First-principles data

Within DFT (r2SCAN), an O atom (bonded to 1 In, 1 Ga and 1 Zn; 3.93 Å from the defect) at an O vacancy holding one H (charge +1; as H on metal; the missing O was bonded to 3 In and 1 Zn; nearest metals Zn at 1.8 Å, In at 2.1 Å, In at 2.4 Å, In at 2.5 Å and Ga at 3.6 Å) in InGaZnO4 in the amorphous phase (remark: not checked against measurements; a learned potential made the glass; without the cell's charged background, about 0.2 eV higher per unit of positive charge; with the core hole its sign may differ) is found to have an initial-state chemical shift of the O 1s binding energy from its mean in the defect-free film of 0.00 eV and an initial-state contribution to the O 1s binding energy shift, referenced to the same atom with no defect present of 0.00 eV.
GaMe3 adsorbed on α-cristobalite SiO2(101) with 2.4 OSiMe3 and 2.4 OH per nm² (molecular adsorbate, areal density 0.61 nm⁻²) was studied in RPA+rSE@PBEsol//r2SCAN+rVV10 (remark: not checked against measurements; distant slab atoms move, so it may depend on the cell's size; one of several forms of this termination), where its E_ads (negative for stable adsorption) equals -0.65 eV.
Within PBEsol ΔSCF on r2SCAN+rVV10 geometries, a C atom (in C3H7Cl2Si; bonded to 3 H and C) of the adsorbed product of the step Si-H* + Si(nPr)Cl3 → Si-Si(nPr)Cl2* + HCl on Si(100)-(2×1) with the dangling bond of every dimer atom saturated by one H (areal coverage of 0.85 per square nanometer) (remark: not checked against measurements; the product may have lower forms) is found to have a core-level C 1s binding-energy shift (relative to C bonded to 3 H and C in gaseous Si(nPr)Cl3) of -1.48 eV.
a free-standing (011) film of 3 cation layers cut from antipolar orthorhombic (Pbca) HfO2 (indexed on a 10.0 × 5.2 × 5.0 Å cell, bare) was studied in r2SCAN on r2SCAN+rVV10 geometries (remark: not checked against measurements), where its parent bulk phase energy with the monoclinic (P21/c) bulk set to zero equals 44.1 meV per cation.
the reaction Ru(acac)2(CO)2* → Ru(acac)2(CO)* + CO* on Ru(0001) precovered with 7.5 H per nm² (1.59 nm² cell, acac: acetylacetonate) was studied in rev-vdW-DF2 (remark: this method missed its lab check on clean surfaces' barriers; any barrier to entering the layer is left out), where its saddle-point energy with respect to the gaseous reactant equals -2.39 eV.